Q: What does r2SCAN+rVV10 give for C9H13NO3S2 (Pmn21)?
A: The V/N is 9.2 Å³/atom.

Q: What does HSE06 hybrid DFT give for AlW4Se8 (F-43m, no. 216)?
A: The calculated Eg^dir is 0.98 eV.